{"formula": "Cu₄AlRh", "sg": "P4/mmm, #123", "xc": "HISS", "volume [Å³ per atom]": 12.4}
{"formula": "AgPdScY", "sg": "Amm2, #38", "xc": "HSE06", "calculated band gap [eV]": 0.00}
{"formula": "AgNb₅", "sg": "Cmmm, #65", "case": "uniaxial strain ∥ [100]: +1.5%", "xc": "HSEsol", "density of states within about 0.2 eV of the Fermi level [states/eV per atom]": 0.723}
{"formula": "Co2Ga2Ge", "sg": "P-3m1", "xc": "PBEsol", "resistivity at 300 K [μΩ cm]": 12.4}
{"formula": "AlPd₅Hf", "sg": "P4/mmm, #123", "xc": "HSE12s", "calculated band gap [eV]": 0.00}
{"formula": "beta-HfMo2O8", "sg": "C2/c", "case": "-1% biaxial strain in the (001) plane", "xc": "r²SCAN", "volume [Å³ per atom]": 12.7}
{"formula": "Zn₂NaRbP₂", "sg": "P4mm, #99", "xc": "r2SCAN+D4", "lowest optical phonon at the zone centre (negative if imaginary) [cm⁻¹]": 78.00}
{"formula": "Fe₂CuAgO₄", "sg": "P6̄m2, #187", "xc": "r²SCAN", "remark": "doubtful: it relaxed to a cell whose proportions differ from the given one's by over 8%", "elastic constant C44 [GPa]": 14.20, "largest spin moment on one atom [μB]": 4.053, "Poisson's ratio (Hill average)": 0.373}